Simulation summary

hybrid DFT (HSE06) gives FeSi4As3P [P1, triclinic] an average distance between As and its 4 nearest neighbours of 2.385 Å. DFT (r2SCAN) predicts that a neutral Rh-on-Ru antisite (Rh_Ru) in Rh3Ru [I4/mmm, tetragonal] (rhodium-rich, 32 atoms/cell) has a ΔEf of -0.07 eV. DFT (PBEsol) gives Ni5Ga4Al [P4/mmm] (remark: without LO-TO splitting) a highest Γ-point phonon frequency of 332 cm⁻¹. DFT (PBEsol) predicts that TaCaNO2 [I4/mcm, tetragonal] has a lowest optical-branch frequency at the BZ center (negative for an imaginary mode) of -153.1 cm⁻¹. vdW-DF-C09 predicts that V4MoPt5 [P4/mmm] (remark: doubtful: it includes the strain energy of another functional's geometry) has a heat of formation of -0.52 eV/atom. When bulk ThC (Fm-3m) is measured, the band gap is 0 eV (a metal, no gap). hybrid DFT (HSE06) predicts that the NaCl-type thorium(IV) carbide(0 0 1) surface (7.9 Å thick) has a calculated energy gap of 0.00 eV. hybrid DFT (HSE06) gives a Cu substitutional on Fe (Cu_Fe) in R-phase BFO (substituted fraction x = 1/8) a calculated largest gap near EF of 2.078 eV, a calculated energy gap between occupied and unoccupied states of 2.078 eV, a M_tot per cell of 3 Bohr magnetons and a largest on-site spin moment of 4.064 Bohr magnetons. DFT (r2SCAN) gives BiInAu3Sb [Amm2, orthorhombic] a density ρ of 11.95 g/cc, a mean NN distance of 2.829 Å, a unit-cell edge length a of 5.587 Å, a b lattice parameter of 13.44 Å, a cell parameter along the c axis of 7.675 Å and an average distance between Bi and its 6 nearest neighbours of 2.979 Å. rVV10 predicts that a sheet of VPt2SSe5 [Cm] (2 layers) has a largest on-site spin moment of 1.099 Bohr magnetons. WC predicts that a neutral S-site vacancy (V_S) (site 1 of 3) in a sheet of Pt2S3Se (36-atom supercell) (remark: doubtful) has an IP of 5.59 eV. PET-OMAD-S (machine-learned potential) predicts that a neutral vanadium-site vacancy (v_V) in AlPdV6 [Pm-3, cubic] (32-atom simulation cell, with respect to the elemental phases) has a ΔEf of 2.46 eV. MACE-MPA-0 (machine-learned potential) gives the Ti2ZrScP2(1 0 0) surface [I4mm, tetragonal] (7.3 Å thick) a surface energy σ of 1.76 J m-2. DFT (PBEsol) predicts that the KCsO(0 0 1) surface [C2/m, monoclinic] (20.3 Å thick) has a mean NN distance of 2.642 Å, a film thickness measured between the outermost atomic centers of 19.48 Å and a minimum atomic pair distance r_min of 2.579 Å. HSEsol gives a C substitutional on N (C_N) (site 2 of 5) in Al4Ga2N5As [Cm, monoclinic] (substituted fraction x = 1/10) a near-Fermi-level density of states (DOS, window half-width ≈ 0.4 eV) of 0.017 states/eV per atom. mTASK gives GaAl5As6 [P-4m2] an optical absorption threshold at 10 per micron of 3.868 eV, a R at 589 nm of 21.32 %, an index of refraction n for 589 nm light of 2.716, an extinction coefficient κ (λ = 589 nm) of 0.000, an index of refraction n for 193 nm light of 2.082 and an extinction coefficient κ (λ = 193 nm) of 2.902. HISS gives a Zn substitutional on Al (Zn_Al) (site 1 of 3) in Al3Ga4InSe8 [P3m1, trigonal] (substituted fraction x = 1/12) (remark: doubtful: the moment doesn't fit the electron count, so bands are partly filled on this k-mesh) a calculated largest gap near EF of 1.535 eV, a calculated energy gap between occupied and unoccupied states of 0.000 eV, a M_tot per cell of 0.500 Bohr magnetons and a largest on-site spin moment of 0.064 Bohr magnetons.